Computed values

vdW-DF run on Sc2Y3AlN6 (P2/m) (remark: doubtful: it includes the strain energy of another functional's geometry) finished: ΔHf = -1.86 eV per atom
MACE-MPA-0 (machine-learned potential) run on Y2PCl3 (P4/mmm) finished: ΔHf = -1.88 eV per atom
PBEsol run on HfSiC2 (Pmm2) (remark: doubtful: it includes the strain energy of another functional's geometry) finished: ΔHf = 0.40 eV per atom
PET-OMat-S (machine-learned potential) run on 6H-SiC (P63mc), initially P63mc, polymorph 1 finished: ΔHf = -0.26 eV per atom [experimental value: formation enthalpy = -65.2 kJ/mol, or -0.338 eV/atom (6H, 298 K)]
SevenNet-l3i5 (machine-learned potential) run on NaBiNb2O6 (Fm-3m) finished: ΔHf = -2.00 eV per atom
PBEsol run on TiVCN (R3m) finished: ΔHf = -1.18 eV per atom
PBE run on Ti8V2CuSn6 (P-31m) finished: ΔHf = -0.26 eV per atom
PBE+D3(BJ) run on ReSSe (P-6m2) finished: ΔHf = -0.23 eV per atom
r²SCAN run on Pb2HfTiO6 (Pmm2) (remark: doubtful: it includes the strain energy of another functional's geometry) finished: ΔHf = -2.71 eV per atom
PBE+D3(BJ) run on MgZn4O5 (R-3m) (remark: doubtful: it includes the strain energy of another functional's geometry) finished: ΔHf = -1.77 eV per atom
LDA+SOC run on Sn2S3Se (P21/m) (remark: doubtful: it includes the strain energy of another functional's geometry) finished: ΔHf = -0.47 eV per atom
MACE-MPA-0 (machine-learned potential) run on ZrNb2TaN4 (Cm) finished: ΔHf = -1.09 eV per atom
PBE run on HfZr3O8 (P1) (remark: doubtful: it includes the strain energy of another functional's geometry) finished: ΔHf = -3.46 eV per atom
PBEsol run on CsCl-type NbRu finished: ΔHf = -0.15 eV per atom
optB88-vdW run on Sr2PdAu3Ge4 (Ibam), ordered Ibam structure with 25% unlike-atom pairs (remark: doubtful: it includes the strain energy of another functional's geometry) finished: ΔHf = -0.54 eV per atom
PBEsol run on Al4Sb3P (P-43m) finished: ΔHf = -0.18 eV per atom
PBE run on AgCu2AuSn2 (I4mm) finished: ΔHf = -0.03 eV per atom
PBE+U run on K2VOF5 (C2/c) finished: ΔHf = -2.98 eV per atom
LDA run on In2GaAlO6 (P-6m2) finished: ΔHf = -2.32 eV per atom
PET-MAD-S 1.6 (machine-learned potential) run on In6AlP7 (R3m) finished: ΔHf = -0.41 eV per atom
TPSS run on Sr2BiTaO6 (I4/m) (remark: doubtful: it includes the strain energy of another functional's geometry) finished: ΔHf = -2.57 eV per atom
PBE+U run on NaAlMnO4 (P6222) finished: ΔHf = -2.24 eV per atom
PBE run on Ta4OsFe2Ir (R-3m) finished: ΔHf = -0.26 eV per atom
PBEsol run on WMoS4, two-dimensional crystal finished: ΔHf = -0.75 eV per atom
PBEsol run on Li2CdSnGe2 (R3m) finished: ΔHf = -0.20 eV per atom
PBEsol run on Hg3S2Se (P3m1) finished: ΔHf = -0.18 eV per atom
LDA run on MgZnPI (P3m1) finished: ΔHf = -0.51 eV per atom
PET-OMat-S (machine-learned potential) run on TiNbGe2Si2 (C2) finished: ΔHf = -0.44 eV per atom
PBE run on NiMn (R-3m) (remark: doubtful) finished: ΔHf = 0.11 eV per atom
r2SCAN+rVV10 run on Hf2Zr2TiSe10 (R-3m) (remark: doubtful: it includes the strain energy of another functional's geometry) finished: ΔHf = -1.13 eV per atom
r²SCAN run on TaNbN2 (P-6m2) (remark: doubtful: it includes the strain energy of another functional's geometry) finished: ΔHf = -1.37 eV per atom
PBEsol run on CoNi3Ge2Si2 (P4mm) finished: ΔHf = -0.39 eV per atom